| compound | space group | system | functional | result |
|---|---|---|---|---|
| Ge₇C | Amm2, orthorhombic | +0.8% biaxial strain in the (001) plane | r²SCAN | longest C bond length in the first coordination shell 2.254 angstrom; strain along the (001) plane normal -0.606 % |
| Ge₅Si₂C | Cmm2, orthorhombic | - | r²SCAN | longest C bond length in the first coordination shell 2.131 angstrom |
| C₂N₂ | Pbca, orthorhombic | at 3 GPa | HSE06+D3 | longest C bond length in the first coordination shell 1.151 angstrom; volume strain εV -20.82 % |
| SiC | Pnnm, orthorhombic | at 3 GPa | r²SCAN | longest C bond length in the first coordination shell 1.604 angstrom; volume strain εV -1.386 % |
| AgCNS | Pnnm, orthorhombic | +1.5% biaxial strain in the (001) plane | HSE | longest C bond length in the first coordination shell 1.158 angstrom; strain along the (001) plane normal -0.811 % |
| CS₂ | Cmce, orthorhombic | at 6 GPa | HSE06+D3 | longest C bond length in the first coordination shell 1.537 angstrom; volume strain εV -35.74 % |